Simulation summary

At the r²SCAN level, Ti substituted at the Ru position in non-crystalline Ru46W28N26 (averaged over sites) (remark: not checked against measurements; a learned potential made the glass; only 2 sites gave a value) shows a substitution energy relative to bulk Ti and bulk Ru of -2.08 eV.